Simulation summary

At the vdW-DF-cx level, cubic Rh$_2$CuSi [#225] (remark: doubtful: it includes the strain energy of another functional's geometry) shows an E$_f$ of -0.56 eV per atom.
At the PBEsol level, orthorhombic SrYAuS$_3$ [#63] shows an E$_f$ of -1.63 eV per atom.
According to HSE06, AgCuTlInS4 [I-4] has an E$_f$ of -0.43 eV per atom.
According to r2SCAN+D3(BJ)-ATM, Ca8Pd3Au [P422] has an E$_f$ of -0.53 eV per atom.
According to vdW-DF-C09, orthorhombic Sc$_3$Se$_2$S [#63] has an E$_f$ of -1.92 eV per atom.
According to LDA, tetragonal Mg$_3$Pd$_2$Cu [#123] has an E$_f$ of -0.51 eV per atom.
At the r²SCAN level, tetragonal AlSnS$_2$ [#140] shows an E$_f$ of -0.82 eV per atom.
At the HSE06 level, Pd2Au3In3 [P-62m] shows an E$_f$ of -0.43 eV per atom.
According to r²SCAN, tetragonal PtRhIn$_2$ [#123] has an E$_f$ of -0.49 eV per atom.
At the LDA level, YZr2Cu [P4mm] shows an E$_f$ of -0.07 eV per atom.
At the r²SCAN level, orthorhombic Sc$_2$TiRu$_3$Si$_3$ [#38] shows an E$_f$ of -0.96 eV per atom.
According to HSE06, BeZn4Te5 [R3m] (remark: doubtful: it includes the strain energy of another functional's geometry) has an E$_f$ of -0.56 eV per atom.
At the SevenNet-l3i5+D3(BJ) (machine-learned potential) level, monoclinic K$_2$Na$_2$PbO$_4$ [#12] shows an E$_f$ of -1.35 eV per atom.
At the PBEsol level, tetragonal LaPtAs [#109] shows an E$_f$ of -1.28 eV per atom.
At the PBEsol level, ZnLa2SiO6 [R-3] shows an E$_f$ of -2.95 eV per atom.
At the optB88-vdW level, orthorhombic La$_4$Cu$_3$Ge [#25] (remark: doubtful: it includes the strain energy of another functional's geometry) shows an E$_f$ of -0.30 eV per atom.
According to rev-vdW-DF2, monoclinic Ag$_2$ZnSiSe$_2$S$_2$ [#5] has an E$_f$ of -0.46 eV per atom.
According to vdW-DF-cx, orthorhombic K$_4$Cu$_4$SeS$_3$ [#44] (remark: doubtful: it includes the strain energy of another functional's geometry) has an E$_f$ of -0.78 eV per atom.
At the PET-OMAD-S (machine-learned potential) level, orthorhombic Sr$_2$Zn$_4$GaSnGe$_2$ [#38] shows an E$_f$ of -0.39 eV per atom.
At the HSE06 level, tetragonal CaMg$_2$Ag$_4$ [#139] shows an E$_f$ of -0.23 eV per atom.
According to HSE06, trigonal YAgTe$_2$ [#164] has an E$_f$ of -1.13 eV per atom.
According to PBEsol, monoclinic Be$_2$Zn$_2$Te$_3$Se [#5] has an E$_f$ of -0.45 eV per atom.
According to PET-MAD-S 1.6 (machine-learned potential), tetragonal BaLaS$_2$F [#129] has an E$_f$ of -3.00 eV per atom.
At the PBEsol level, monoclinic RbC$_2$N$_2$Br [#12] shows an E$_f$ of 0.10 eV per atom.